compound  system  theory  remark  result
polar o-HfO2 co-doped on the cation sublattice with Mg (6.25%) and Nb (12.5%)  fully relaxed, one Hf26Nb4Mg2O64 SQS, uniform shift-across (SA) switching path through Pbcm, O passing through the cation planes  DFT (PBEsol)  not checked against measurements  switching barrier 160.1 meV per formula unit; energy of the reversed state relative to the start, with the dopants left in place 4.5 meV per formula unit; spontaneous polarization (half the charge switched along c) 69.3 μC/cm²
noncentrosymmetric orthorhombic Pca2₁ polymorph of Hf0.5Zr0.5O2  (101)-oriented film at -2% epitaxial strain, biaxial, one Hf16Zr16O64 special quasirandom structure, uniform switching in which polar layers become spacers and vice versa  HSE06 on r2SCAN+rVV10 geometries  not checked against measurements; may be too low, as this method's own top may lie elsewhere  switching barrier 21.2 meV per formula unit
polar orthorhombic (Pca21) Hf0.5Zr0.5O2 with Eu on 12.5% of the cation sites and compensating vacancies on 3.12% of the O sites  zero stress, one Hf14Zr14Eu4O62 SQS supercell, best unconstrained minimum-energy path found for switching 32 f.u.  DFT (r2SCAN)  not checked against measurements  switching barrier 66.7 meV per formula unit
calcium- and zirconium-codoped wurtzite AlN, with 16.7% and 16.7% of cation sites occupied, respectively  (0001) layer under equibiaxial strain of +1%, one Al32Ca8Zr8N48 special quasi-random cell, domain-wall-free polarity inversion through the h-BN-like layered structure  DFT-LDA  not checked against measurements  switching barrier 206.3 meV per formula unit; energy of the reversed state relative to the start, with the dopants left in place -18.1 meV per formula unit; spontaneous polarization (half the charge switched along c) 104.3 μC/cm²
polar o-HfO2 co-doped on the cation sublattice with Al (6.25%) and V (6.25%)  zero stress, one Hf28Al2V2O64 SQS supercell, best unconstrained minimum-energy path found for switching 32 f.u.  HSE06 on r2SCAN+rVV10 geometries  not checked against measurements; the path passes a structure below both polar states  switching barrier 1.6 meV per formula unit
polar orthorhombic (Pca21) Hf0.75Zr0.25O2 with Ti on 6.25% of the cation sites  stress-free, one quasi-random Hf23Zr7Ti2O64 cell, uniform polarization reversal with the polar and spacer layers swapping roles  DFT-LDA  not checked against measurements; another path to the same state is lower  switching barrier 117.2 meV per formula unit
polar orthorhombic (Pca21) ZrO2 with La on 6.25% of the cation sites and compensating vacancies on 1.56% of the O sites  (001)-oriented film at +3% epitaxial strain, biaxial, one Zr30La2O63 special quasirandom structure, uniform switching through the Pbcm phase, oxygen ions passing through the cation planes  DFT-LDA  not checked against measurements  switching barrier 125.6 meV per formula unit; energy of the reversed state relative to the start, with the dopants left in place 5.9 meV per formula unit; spontaneous polarization (half the charge switched along c) 68.8 μC/cm²
polar orthorhombic (Pca21) Hf0.75Zr0.25O2 with Gd on 6.25% of the cation sites and compensating vacancies on 1.56% of the O sites  stress-free, one quasi-random Hf23Zr7Gd2O63 cell, uniform polarization reversal through the tetragonal structure  DFT (r2SCAN)  not checked against measurements; the tetragonal structure is distorted  switching barrier 59.0 meV per formula unit; energy of the reversed state relative to the start, with the dopants left in place 22.4 meV per formula unit; spontaneous polarization (half the charge switched along c) 47.3 μC/cm²
polar orthorhombic (Pca21) Hf0.5Zr0.5O2 with Ba on 6.25% of the cation sites and compensating vacancies on 3.12% of the O sites  (111)-oriented film at -2% epitaxial strain, biaxial, one Hf15Zr15Ba2O62 special quasirandom structure, uniform switching through the Pbcm phase, oxygen ions passing through the cation planes  HSE06 on r2SCAN+rVV10 geometries  not checked against measurements  switching barrier 126.8 meV per formula unit
Be-doped wurtzite ZnO with Be on 8.33% of cation sites  (0001) film, biaxial strain ε = +1%, one Zn44Be4O48 quasirandom cell, lowest-lying unconstrained +P to −P path found, 48 f.u.  HSE06 on r2SCAN+rVV10 geometries  not checked against measurements  switching barrier 50.9 meV per formula unit
polar orthorhombic (Pca21) Hf0.25Zr0.75O2 with Sc on 12.5% of the cation sites and compensating vacancies on 3.12% of the O sites  mechanically free, single SQS configuration Zr21Hf7Sc4O62, uniform polarization flip, spacer layers turn polar and polar layers turn into spacers  HSE06 on r2SCAN+rVV10 geometries  not checked against measurements  switching barrier 31.2 meV per formula unit
calcium- and hafnium-codoped wurtzite AlN, with 8.33% and 8.33% of cation sites occupied, respectively  (0001) layer under equibiaxial strain of +3%, one Al40Ca4Hf4N48 special quasi-random cell, domain-wall-free polarity inversion through the h-BN-like layered structure  r2SCAN+rVV10  not checked against measurements  switching barrier 179.5 meV per formula unit; energy of the reversed state relative to the start, with the dopants left in place 10.1 meV per formula unit; spontaneous polarization (half the charge switched along c) 105.8 μC/cm²